Simulation summary

Task: estimate the r2SCAN+rVV10 result for the etch step (*N)2(*NH)SnF + HF(g) + H2O(g) → (*N)2SnF2···*NH2 + H2O(g) (HF adding across the Sn-N back bond (to *NH), with H2O as the proton's relay; Sn in place of the reacting Si atom) on β-Si3N4(0001) with 6.0 NH2 and 6.0 NH per nm² (1.50 nm² cell) (remark: this method missed its lab check on barriers; a lower path may exist).
Answer: activation energy E_a with respect to the adsorbed reactant state 0.86 eV, relative TS energy (separated reactants = 0) -0.51 eV and ΔE‡_rev (adsorbed products → TS) 1.30 eV

Task: estimate the transition-state theory on HSE06-D3(BJ)//r2SCAN+rVV10 (no better than guessing on published processes) result for the initial uptake of tetrakis(dimethylamido)hafnium after the inhibitor butanethiol (100 Pa; a full layer wherever it stays) on Si0.5Ge0.5(100)-(2×1), with one H on each dimer atom versus amorphous HfO2 with 6.7 OH per nm² (partial pressure of the precursor: 10 Pa) (remark: r2SCAN+rVV10 missed its lab check on sticking probabilities; first steps on ideal surfaces, not a film's selectivity; one patch of a glass that a learned potential made; the limits are for a further step that takes 1 s or no time; this approach missed its lab check on selectivity; uptake on H-terminated SiGe may be too low; uptake on HfO2 may be too low).
Answer: low end of the range for log10 of the rate of uptake on H-capped SiGe normalised to that on HfO2 at 150 °C -1.6, low end of the range for log10 of the rate of uptake on H-capped SiGe normalised to that on HfO2 at 250 °C -2.5, low end of the range for log10 of the rate of uptake on H-capped SiGe normalised to that on HfO2 at 350 °C -3.0, upper limit of log10 uptake-rate selectivity for H-terminated SiGe over HfO2 at 150 °C 5, upper limit of log10 uptake-rate selectivity for H-terminated SiGe over HfO2 at 250 °C 5 and upper limit of log10 uptake-rate selectivity for H-terminated SiGe over HfO2 at 350 °C 4.9